Computed values

| Compound | Symmetry | Case | Method | Result | measured |
|---|---|---|---|---|---|
| ScInGa2S6 | No. 164 | - | DFT (r2SCAN) | volume 20.9 Å³ per atom | - |
| antifluorite Li2S | No. 225 | - | PET-OMAD-S+D3(BJ) (machine-learned potential) | shear modulus (Hill average) 36.66 GPa; Young's modulus (Hill average) 86.38 GPa; elastic constant C11 90.60 GPa; elastic constant C12 21.75 GPa; elastic constant C44 38.24 GPa; Poisson's ratio (Hill average) 0.178 | - |
| TiO2 | No. 154 | +0.75% (0001) biaxial strain | GFN1-xTB (tight binding) | electron effective mass 1.99 electron masses | unstrained TiO2 (anatase, I41/amd): electron mass 1 m_e (single crystal) |
| TaZr5C4Si2 | No. 164 | - | DFT (PBE) | density of states within about 0.4 eV of the Fermi level 0.279 states/eV per atom | - |
| NaCsNbSe2 | No. 156 | - | PET-OMat-S (machine-learned potential) | elastic constant C44 4.63 GPa | - |
| AgSe3 | No. 123 | - | PBE+D4 | bulk modulus 63 GPa | - |
| HfZrCl8 | No. 3 | -1.5% (001) biaxial strain | PBE+D3(BJ) | volume 26.8 Å³ per atom | - |
| HgBr | No. 139 | uniaxial strain ∥ [100]: +0.8% | r²SCAN+D3(BJ) | energy relative to the unstrained cell 0.008 meV/atom; uniaxial stress, positive in tension 0.018 GPa | - |
| Cd5Hg2SeTe6 | No. 44 | - | optB88-vdW | computed band gap 0.00 eV | - |
| Nb4NiSi3 | No. 140 | - | DFT (PBE) | magnetic moment 0.00 μB per atom | - |
| WMo2Si6 | No. 21 | -4.5% (001) biaxial strain | DFT (PBE) | lattice constant a 4.413 Å; lattice constant b 7.636 Å; lattice constant c 6.830 Å; density 7.854 g/cm³; mean distance to the nearest neighbour 2.521 Å; shortest distance from Mo to its first shell of neighbours 2.536 Å | - |
| SmSbTe | No. 129 | - | DFT (PBE) | volume 30.3 Å³ per atom | - |